ordered AlP₀.₂As₀.₈ (space group No. 82) by DFT (PBEsol) → hole mass (harmonic mean over directions) 0.257 m_e, shear modulus (Hill average) 40.59 GPa, Young's modulus (Hill average) 103.2 GPa, elastic constant C11 120.8 GPa, elastic constant C12 47.68 GPa